Computed values

InGaZnO$_4$ (indium gallium zinc oxide) (space group P2/m, #10), Li substituting for Zn, Ga and Zn ordered in rows, charge -1, atom: Zn with 5 O at 1.96 to 2.25 Å, 3.2 Å from the defect | HSE06 ΔSCF on r2SCAN geometries (remark: such values missed their lab check, which had only other elements) | Zn 2p binding energy shift with respect to the pristine bulk: -0.46 eV